DFT results

At the r²SCAN-D4//ωB97X-D3(BJ) level, cleavage of the SiH(NH₂)₂–H bond in gas-phase SiH₂(NH₂)₂ (remark: not checked against measurements) shows a BDE(0 K) of 3.74 eV. According to B2GP-PLYP-D3(BJ)//ωB97X-D3(BJ), cleavage of the GeCl(OH)₂–Cl bond in gas-phase GeCl₂(OH)₂ (remark: not checked against measurements) has a BDE(0 K) of 3.96 eV. At the CCSD(T)//ωB97X-D3(BJ) level, the gas-phase dissociation SbHMe2 → SbMe2 + H (remark: not checked against measurements) shows a BDE(0 K) of 2.80 eV. According to PBE0-D3(BJ)//ωB97X-D3(BJ), the gas-phase dissociation Ta(NtBu)(NEt2)3 → Ta(NEt2)3 + NtBu (remark: not checked against measurements) has a BDE(0 K) of 6.22 eV. At the CCSD(T)//ωB97X-D3(BJ) level, the reaction Bi(SiH₃)(g) → Bi(g) + SiH₃(g) (remark: not checked against measurements) shows a BDE(0 K) of 1.84 eV. According to CCSD(T)//ωB97X-D3(BJ), the gas-phase dissociation RhCp(CO) → Rh(CO) + Cp (remark: not checked against measurements; some of this molecule's thresholds have a large triples correction; a ground state's spin is unsure) has a BDE(0 K) of 3.22 eV. According to r²SCAN-D4//ωB97X-D3(BJ), the reaction MnH(CO)₃(g) → MnH(CO)₂(g) + CO(g) (remark: not checked against measurements; a ground state's spin is unsure) has a BDE(0 K) of 1.63 eV. At the CCSD(T)//ωB97X-D3(BJ) level, the gas-phase dissociation InMe2Et → InMe2 + C2H5 (remark: not checked against measurements) shows a BDE(0 K) of 2.51 eV. At the r²SCAN-D4//ωB97X-D3(BJ) level, the gas-phase dissociation GaF3(NHMe2) → GaF2(NHMe2) + F (remark: not checked against measurements) shows a BDE(0 K) of 5.59 eV. According to r²SCAN-D4//ωB97X-D3(BJ), cleavage of the SbI₂–I bond in gas-phase SbI₃ (remark: not checked against measurements) has a BDE(0 K) of 2.03 eV. At the r²SCAN-D4//ωB97X-D3(BJ) level, cleavage of the SeS–S bond in gas-phase SeS₂ (remark: not checked against measurements) shows a BDE(0 K) of 2.52 eV. According to PBE0-D3(BJ)//ωB97X-D3(BJ), the reaction ZrF₄(AsH₃)(g) → ZrF₄(g) + AsH₃(g) (remark: not checked against measurements) has a BDE(0 K) of 0.28 eV. At the PBE0-D3(BJ)//ωB97X-D3(BJ) level, the gas-phase dissociation RhCp(CO)(CNMe) → Rh(CO)(CNMe) + Cp (CNMe: methyl isocyanide) (remark: not checked against measurements) shows a BDE(0 K) of 3.51 eV. At the B2GP-PLYP-D3(BJ)//ωB97X-D3(BJ) level, the gas-phase dissociation PtF3 → PtF2 + F (remark: not checked against measurements) shows a BDE(0 K) of 2.19 eV. According to ωB97M-V//ωB97X-D3(BJ), the gas-phase dissociation GaMe3(OMe2) → GaMe2(OMe2) + CH3 (remark: not checked against measurements) has a BDE(0 K) of 3.35 eV. According to r²SCAN-D4//ωB97X-D3(BJ), the gas-phase dissociation SiH2(OMe) → SiH(OMe) + H (remark: not checked against measurements) has a BDE(0 K) of 2.55 eV. According to r²SCAN-D4//ωB97X-D3(BJ), the gas-phase dissociation RuO2F2 → RuOF2 + O (remark: not checked against measurements) has a BDE(0 K) of 4.18 eV. At the B2GP-PLYP-D3(BJ)//ωB97X-D3(BJ) level, the gas-phase dissociation C6H5Br → Ph + Br (parent molecule: bromobenzene) (remark: not checked against measurements) shows a BDE(0 K) of 3.50 eV. According to r²SCAN-D4//ωB97X-D3(BJ), the gas-phase dissociation CrMe2 → CrMe + CH3 (remark: not checked against measurements) has a BDE(0 K) of 1.93 eV. At the B2GP-PLYP-D3(BJ)//ωB97X-D3(BJ) level, the gas-phase dissociation nBuOH → CH3CH2CH2CHOH + H (parent molecule: 1-butanol) (remark: not checked against measurements) shows a BDE(0 K) of 3.92 eV. According to CCSD(T)//ωB97X-D3(BJ), the gas-phase dissociation IrO(OH) → IrO + OH (remark: not checked against measurements; some of this molecule's thresholds have a large triples correction; a ground state's spin is unsure) has a BDE(0 K) of 4.78 eV. At the r²SCAN-D4//ωB97X-D3(BJ) level, the gas-phase dissociation nBuOH → CH2CH2OH + C2H5 (parent molecule: 1-butanol) (remark: not checked against measurements) shows a BDE(0 K) of 3.32 eV. At the B2GP-PLYP-D3(BJ)//ωB97X-D3(BJ) level, the gas-phase dissociation Zr(MeCp)2Me(OMe) → Zr(MeCp)Me(OMe) + MeCp (remark: not checked against measurements) shows a BDE(0 K) of 4.13 eV. At the r²SCAN-D4//ωB97X-D3(BJ) level, the gas-phase dissociation PhNHMe → C7H8N (SMILES C[N]c1ccccc1) + H (parent molecule: N-methylaniline) (remark: not checked against measurements) shows a BDE(0 K) of 3.56 eV. According to B2GP-PLYP-D3(BJ)//ωB97X-D3(BJ), the reaction ZnF(OH)(g) → ZnF(g) + OH(g) (remark: not checked against measurements) has a BDE(0 K) of 4.10 eV. According to PBE0-D3(BJ)//ωB97X-D3(BJ), the gas-phase dissociation SnH2(PMe3) → SnH2 + PMe3 (remark: not checked against measurements) has a BDE(0 K) of 1.31 eV. At the r²SCAN-D4//ωB97X-D3(BJ) level, the gas-phase dissociation Mg(NMe2) → Mg + NMe2 (remark: not checked against measurements) shows a BDE(0 K) of 1.34 eV. At the ωB97M-V//ωB97X-D3(BJ) level, the gas-phase dissociation HOCl → OH + Cl (remark: not checked against measurements) shows a BDE(0 K) of 2.38 eV. At the PBE0-D3(BJ)//ωB97X-D3(BJ) level, the gas-phase dissociation RhCl(PF3)2 → Rh(PF3)2 + Cl (remark: not checked against measurements) shows a BDE(0 K) of 3.65 eV. At the PBE0-D3(BJ)//ωB97X-D3(BJ) level, the gas-phase dissociation CF3CH=CHF → CF3 + CHF=CH (parent molecule: (E)-1,3,3,3-tetrafluoropropene) (remark: not checked against measurements) shows a BDE(0 K) of 4.62 eV. At the ωB97M-V//ωB97X-D3(BJ) level, the gas-phase dissociation SnCl4(NCMe) → SnCl4 + MeCN (NCMe: acetonitrile) (remark: not checked against measurements) shows a BDE(0 K) of 0.30 eV. At the B2GP-PLYP-D3(BJ)//ωB97X-D3(BJ) level, the fragmentation of PtO into platinum and oxygen atoms in the vapor phase (remark: not checked against measurements; includes a large, rough spin-orbit shift; a ground state's spin is unsure) shows a BDE(0 K) of 4.08 eV.